First-principles data

Compound	Space group	Theory	Remark	Result
HfNb5Mo4	P4/mmm	r²SCAN	-	L* 81; a* coordinate in CIELAB color space 0.00; b* coordinate in CIELAB colour space 2; CIELAB chroma C* 2
BaSrYNbO6	P222	r²SCAN	-	average Bader volume per Ba atom 22.5 Å³; average Bader volume per Sr atom 17.2 Å³; average Bader volume per Y atom 11.9 Å³; average Bader volume per Nb atom 8.8 Å³; average Bader volume per O atom 14.4 Å³
HfTiNiIr	F-43m	r²SCAN	-	crystal density 12.8 g/cm3
Cu2CdB2O6	P2_1/c	r²SCAN	-	band gap pressure coefficient -4.7 meV/GPa; computed volume deformation potential of the band gap aV 0.32 eV; computed logarithmic volume derivative of the minimum direct bandgap 0.46 eV; slope of ln(magnetic moment) vs. ln(volume) 0.08; hydrostatic bulk modulus 68.7 GPa
ZrCu2Al2	P4/nmm	r²SCAN	metallic, and in good metals electrons carry most of the heat	bulk/shear modulus ratio 2.57; longitudinal wave velocity 5.78 km/s; speed of sound (transverse waves) 2.92 km/s; average sound velocity 3.28 km/s; θD 391 K; minimum lattice contribution to the thermal conductivity 1.0 W m-1 K-1
FeCoNi2	Cmmm	r²SCAN	-	L* 83; a* coordinate in CIELAB color space 2; b* coordinate in CIELAB colour space 2; CIELAB chroma C* 2
CaNiSn	Pnma	r²SCAN	-	principal component of the electric field gradient at the calcium site 1.10 ×10²¹ V/m²; Ca quadrupolar asymmetry parameter ηQ 0.52; Ca quadrupolar coupling constant CQ (absolute value) 1.08 MHz; highest Ca NQR frequency 0.225 MHz; principal component of the electric field gradient at the nickel site 2.52 ×10²¹ V/m²; Ni quadrupolar asymmetry parameter ηQ 0.61
CaZnAsF	P4/nmm	r²SCAN	-	bulk/shear modulus ratio 1.92; longitudinal wave velocity 4.84 km/s; speed of sound (transverse waves) 2.68 km/s; average sound velocity 2.99 km/s; θD 344 K; minimum lattice contribution to the thermal conductivity 0.85 W m-1 K-1
V8Ga	Fmmm	r²SCAN	-	L* 79; a* coordinate in CIELAB color space 2; b* coordinate in CIELAB colour space 1; CIELAB chroma C* 3
CaHfO3	Cmcm	r²SCAN	-	distance between the nearest hafnium and oxygen atoms 2.07 Å; distance between the nearest calcium and oxygen atoms 2.32 Å
Sr3CaSe4	P4/mmm	r²SCAN+rVV10	-	single-crystal elastic constant C11 88.1 GPa; single-crystal elastic constant C12 40.2 GPa; single-crystal elastic constant C13 15.7 GPa; single-crystal elastic constant C33 114 GPa; single-crystal elastic constant C44 24.1 GPa; single-crystal elastic constant C66 48.6 GPa
La4GaBiO	Cmcm	r²SCAN+rVV10	-	density of states at the Fermi energy 0.65 per eV per atom
YAg2IO6	R-3	r²SCAN	-	mh* (ab plane) 3.0 m_0; c-axis hole effective mass 4.9 m_0
BaAg2OsCl8	P-1	r²SCAN+rVV10	-	density-of-states mass of conduction electrons 9.6 m_0; conduction-band effective DOS at 300 K 7.4e+20 per cm³; energy separation to the next conduction band of the same spin 0.00 eV; effective mass of holes 6.2 m_0; density of states effective mass of holes 6.4 m_0; effective density of states for holes at T = 300 K 4e+20 per cm³
C4H3Br3N2	P-1	r²SCAN + spin-orbit coupling	-	Eg (r2SCAN+SOC) 3.53 eV
Ag2In8Ga3	Cmmm	r²SCAN	-	reflectance at 450 nm 84 %; reflectance at 550 nm 84 %; reflectance at 633 nm 84 %; reflectance at 650 nm 84 %
Rb3LaSc2Te6	C2/m	r²SCAN+rVV10	-	average partial charge on rubidium by Bader partitioning 0.77 e; average partial charge on lanthanum by Bader partitioning 1.75 e; average partial charge on scandium by Bader partitioning 1.73 e; average partial charge on tellurium by Bader partitioning -1.25 e
Fe2Pd3Pt	Cmmm	r²SCAN	-	total DOS at the Fermi energy calculated with SOC 0.62 per eV per atom
C6H16CaN14O10	P-1	r²SCAN+rVV10	-	splitting of the top two valence bands 0.60 eV
C13H21ClO4	P-1	HSE06	-	computed lowest direct bandgap 5.52 eV; computed band gap with SOC 5.52 eV
Sc2RhAg	P4/mmm	r²SCAN	-	bandwidth of hyperbolic dispersion 0.00 eV; average interband dielectric loss factor ε″ over the 800–2500 nm band 23
ScZr3Ir2	Pmc21	r²SCAN	-	total DOS at the Fermi energy calculated with SOC 0.76 per eV per atom; cohesive energy per atom with spin-orbit coupling (SOC) 6.40 eV per atom
FrEuCl3	I4/mcm	r²SCAN+rVV10	-	effective density of states for holes at T = 300 K 1.3e+21 per cm³; energy separation to the next valence band of the same spin 0.00 eV
Ca2NiSn3	Fmmm	r²SCAN	-	principal component of the electric field gradient at the nickel site -0.70 ×10²¹ V/m²; Ni quadrupolar asymmetry parameter ηQ 0.39; Ni quadrupolar coupling constant CQ (absolute value) 2.75 MHz; highest Ni NQR frequency 1.41 MHz